tetragonal Pt-Au-Sn compound PtAuSn₄ (P4/mmm, No. 123) by HSE06 -> lowest optical phonon at the zone centre (negative if imaginary) 43.15 cm⁻¹